Calculated properties

When Nb substituting for Hf in Hf4RuRh3 in I4/mmm (1 in 16) is calculated with r2SCAN meta-GGA, the substitution energy is 1.41 eV.
When orthorhombic C₃Ge₂Si₄Sn in Imm2 is calculated with rev-vdW-DF2, the volume is 16.2 Å³/atom.
When monoclinic Cd₅Mg₂S₈Zn in Cm is calculated with HSE06 hybrid DFT, the computed widest gap near the Fermi level is 2.733 eV and the computed gap between filled and empty levels is 2.733 eV.
When a neutral vacancy on the La sublattice in tetragonal Cu₂LaY in P4/mmm (32-atom simulation cell, with respect to the elemental phases) is calculated with PET-OMat-S (machine-learned potential), the defect formation energy is 1.57 eV.
When orthorhombic Ge₂NiTa₂Zr₄ in Amm2 is calculated with DFT (PBEsol), the energy of formation is -0.44 eV/atom.
When neutral Cd on the Pb site (site 6 of 6) in monoclinic Cd₂Pb₆SeTe₇ in Pm (32-atom simulation cell, with respect to the elemental phases) is calculated with SevenNet-0 (machine-learned potential), the defect formation energy is 0.23 eV.
When neutral interstitial Te in orthorhombic Pb₃SeSnTe₃ in Pmm2 (32-atom simulation cell, with respect to the elemental phases) is calculated with MS2 (remark: doubtful: it includes the strain energy of another functional's geometry), the defect formation energy is 0.99 eV.
When the (010) facet of monoclinic HgSe₂Zn in Cm (film 4.1 angstroms in thickness) is calculated with HISS, the electron affinity is 3.60 eV.